Simulation summary

Formula & Space group & Method & Remark & Result \\
\hline
Li$_{3}$CdAsSe & R$\bar{3}$m, rhombohedral & G0W0 with spin-orbit coupling & - & calculated band-gap energy 1.94 eV \\
Ba$_{7}$InV$_{16}$O$_{40}$(SeO$_{3}$)$_{8}$ & Pmn2$_{1}$, orthorhombic & r2SCAN & the magnetic order is undecided & largest atomic magnetic moment 0.59 Bohr magnetons; μ_0M_s 0.01 T; unsigned degree of spin polarisation at E$_{F}$ 79 % \\
RbCaAl$_{3}$Si$_{5}$O$_{16}$ & P$\bar{1}$, triclinic & r2SCAN+rVV10 & - & calculated band-gap energy 5.05 eV \\
InTi$_{4}$N$_{3}$(10$\bar{1}$2) surface & P6$_{3}$/mmc, hexagonal & r2SCAN & - & E$_{surf}$ 1.94 J/m^2 \\